## Mn5Ga6 (space group C2/m)
DFT (r2SCAN) results
plasma frequency: 3.08 eV
rms Fermi velocity: 3.39 ×10⁵ m/s
resistivity times mean free path: 19.1 ×10⁻¹⁶ Ω m²
lowest plasma frequency: 2.74 eV
highest plasma frequency: 3.55 eV
resistivity times mean free path along best axis: 15.5 ×10⁻¹⁶ Ω m²

## Hf2B3 (space group Cmcm)
DFT (r2SCAN) results
plasma frequency: 4.30 eV
rms Fermi velocity: 6.02 ×10⁵ m/s
resistivity times mean free path: 16.9 ×10⁻¹⁶ Ω m²
lowest plasma frequency: 3.80 eV
highest plasma frequency: 5.11 eV
resistivity times mean free path along best axis: 11.7 ×10⁻¹⁶ Ω m²